Simulation summary

clean Mo(110) surface after addition of 4.8 H/nm², recoil ejection of Mo from the surface, kick along the outward normal to the Mo atom, which has 10 Mo-Mo and 2 Mo-H bonds to the surface and lies 1.10 Å below the highest atom, 0.84 nm² cell at 0 K | r2SCAN | mean length of its Mo-Mo bonds to the surface (before the kick) 2.88 Å | mean length of its Mo-H bonds to the surface (before the kick) 2.01 Å | Bader effective charge of the struck molybdenum atom before momentum transfer 0.21 e | average net atomic charge (Bader) per H atom bonded to it before the recoil is applied -0.44 e | average net atomic charge (Bader) per Mo atom bonded to it before the recoil is applied 0.08 e